{"formula": "K₂GeBr₄", "sg": "C2/m", "case": "(001) plane strained biaxially by +1%", "xc": "r2SCAN", "lattice constant a [Å]": 13.59, "lattice constant b [Å]": 4.284, "lattice constant c [Å]": 8.854, "density [g/cm³]": 3.441, "mean distance to the nearest neighbour [Å]": 2.965, "shortest distance from Ge to its first shell of neighbours [Å]": 2.787}